Calculated properties

With r2SCAN with the gap of HSE06, with independent particles, we obtain for SnGeO4 (space group #88) a largest principal refractive index in the long-wavelength limit of 2.02 and a Wemple–DiDomenico oscillator energy of 8.9 eV.
With r2SCAN with the gap of HSE06, with independent particles, we obtain for Li3B3Te2O12 (space group #230) a largest principal refractive index in the long-wavelength limit of 1.83 and a Wemple–DiDomenico oscillator energy of 11.3 eV.